the elementary step *Al(CH$_3$)$_3$ + *MoOF$_4$ → *Al(CH$_3$)$_3$F + *MoOF$_3$ on the Mo(110) surface was studied in harmonic transition-state theory on r2SCAN+rVV10//rev-vdW-DF2 (remark: the same calculation in rev-vdW-DF2 missed its lab check on barriers; the barrier may be too low, as DFT didn't follow the whole path), where its log10 of the forward rate constant in s⁻¹ (200 °C, per site at unit coverages) equals 9.6, its log10 of the forward rate constant in s⁻¹ (300 °C, per site at unit coverages) equals 10.2, its log10 of the forward rate constant in s⁻¹ (400 °C, per site at unit coverages) equals 10.7 and its log10 of the backward rate constant in s⁻¹ (300 °C, per site at unit coverages) equals 6.5.

the reaction BF* + H* → HF* + B* on Ir(211) was studied in harmonic transition-state theory on optB88-vdW//rev-vdW-DF2 (remark: the same calculation in rev-vdW-DF2 missed its lab check on barriers), where its log10 of the forward rate constant in s⁻¹ (200 °C, per site at unit coverages) equals -8.3, its log10 of the forward rate constant in s⁻¹ (300 °C, per site at unit coverages) equals -4.5, its log10 of the forward rate constant in s⁻¹ (400 °C, per site at unit coverages) equals -1.8 and its log10 of the backward rate constant in s⁻¹ (300 °C, per site at unit coverages) equals 10.8.

Within harmonic transition-state theory on optB88-vdW//rev-vdW-DF2, the reaction Ru(Me-amd)2(CO)2* → Ru(CH3NC(CH3)NCH2)(Me-amd)(CO)2* + H* on Ru(0001) precovered with 10.1 H per nm² (1.59 nm² cell, Me-amd: N,N'-dimethylacetamidinate) (remark: the same calculation in rev-vdW-DF2 missed its lab check on clean surfaces' barriers; the search may have missed a lower arrangement of the layer; may be too fast, as any rise to the separated fragments isn't counted) is found to have a log10 of the forward rate constant in s⁻¹ (200 °C) of 4.1, a log10 of the forward rate constant in s⁻¹ (300 °C) of 5.5 and a log10 of the forward rate constant in s⁻¹ (400 °C) of 6.5.

Within harmonic transition-state theory on optB88-vdW//rev-vdW-DF2, RhCl(PF3)2* → Rh(PF3)2* + Cl* on Rh(111) already carrying 12.7 × 10¹⁴ H adatoms/cm² (1.57 nm² cell) (remark: the same calculation in rev-vdW-DF2 missed its lab check on clean surfaces' barriers; may be too fast, as any rise to the separated fragments isn't counted) is found to have a log10 of the forward rate constant in s⁻¹ (200 °C) of 9.4, a log10 of the forward rate constant in s⁻¹ (300 °C) of 10.0, a log10 of the forward rate constant in s⁻¹ (400 °C) of 10.4 and a log10 of the reaction probability per collision from the gas (300 °C, if the layer doesn't block it) of 0.0.

the bond-breaking step that turns adsorbed SiFI$_2$ into adsorbed SiFI plus iodine adatom on Ni/Si-terminated NiSi(111) was studied in harmonic transition-state theory on RPBE//rev-vdW-DF2, where its log10 of the forward rate constant in s⁻¹ (200 °C) equals 11.3, its log10 of the forward rate constant in s⁻¹ (300 °C) equals 11.5 and its log10 of the forward rate constant in s⁻¹ (400 °C) equals 11.7.

the decomposition of adsorbed MoOI$_3$ to adsorbed MoI$_3$ and adsorbed O on the silicon-terminated (10$\bar{1}$1) face of hexagonal MoSi$_2$ was studied in harmonic transition-state theory on r2SCAN+rVV10//rev-vdW-DF2 (remark: the same calculation in rev-vdW-DF2 missed its lab check on barriers; the surface itself rearranges; the saddle has no imaginary mode on a rigid slab), where its log10 of the forward rate constant in s⁻¹ (200 °C) equals 7.4, its log10 of the forward rate constant in s⁻¹ (300 °C) equals 8.3, its log10 of the forward rate constant in s⁻¹ (400 °C) equals 9.0 and its log10 of the backward rate constant in s⁻¹ (300 °C, per site at unit coverages) equals 5.2.

Within harmonic transition-state theory on rev-vdW-DF2, the reaction Cu(dmap)* + O* → Cu(CH3N(CH3)CH2C(CH3)O)* + OH* on Cu(111) (dmap: 1-dimethylamino-2-propoxide) (remark: this method missed its lab check on barriers) is found to have a log10 of the forward rate constant in s⁻¹ (200 °C, per site at unit coverages) of 4.2, a log10 of the forward rate constant in s⁻¹ (300 °C, per site at unit coverages) of 5.8, a log10 of the forward rate constant in s⁻¹ (400 °C, per site at unit coverages) of 7.0 and a log10 of the backward rate constant in s⁻¹ (300 °C, per site at unit coverages) of 1.6.

Within harmonic transition-state theory on optB88-vdW//rev-vdW-DF2, the reaction AlH3(N(CH3)3)* → AlH2(N(CH3)3)* + H* on Al-terminated θ-CuAl2(001) precovered with 21.9 Cu per nm² (slab area 1.46 × 10⁻¹⁴ cm² per cell) (remark: the same calculation in rev-vdW-DF2 missed its lab check on clean surfaces' barriers; the surface itself rearranges; the layer rearranges into a lower form than its reference; an adsorbed state may be short-lived; it may split as it lands; the layer has a lower arrangement that the search missed; the barrier may be far too high, as the path may not begin at the reactant's lowest pose; counts from the reactant's rearranged layer; the top may be too high, as its layer is in a higher form than the reactant's; the layer is metastable; may be too fast, as any rise to the separated fragments isn't counted) is found to have a log10 of the forward rate constant in s⁻¹ (200 °C) of 5.3, a log10 of the forward rate constant in s⁻¹ (300 °C) of 6.7 and a log10 of the forward rate constant in s⁻¹ (400 °C) of 7.6.

Within harmonic transition-state theory on RPBE//rev-vdW-DF2, SiCl$_3$I* dissociation into SiCl$_2$I* and Cl* on the Si-terminated C49-TiSi$_2$(021) surface (a < c < b) (remark: the reactant is unbound in this method, so this means little) is found to have a log10 of the forward rate constant in s⁻¹ (200 °C) of 3.0, a log10 of the forward rate constant in s⁻¹ (300 °C) of 4.7 and a log10 of the forward rate constant in s⁻¹ (400 °C) of 5.8.